First-principles data

- OH-terminated amorphous SiO₂ (4.1 OH nm⁻²), C atom (in C3H7AlO; bonded to 3 H and C; one of 2 alike) of the adsorbed product of the step O-H* + O-AlMe(OiPr)* → (O)2Al(OiPr)* + CH4 (earlier: AlMe2(OiPr) monomer binds at O-H and loses Me as CH4), coverage 0.69 per nm²: PBEsol ΔSCF on r2SCAN+rVV10 geometries (remark: not checked against measurements; one small patch, and a learned potential made the glass; the surface is metastable, as it has a lower form; the product may have lower forms) chemical shift of the C 1s binding energy against C with 3 H and one C as neighbours in the free AlMe2(OiPr) molecule 0.39 eV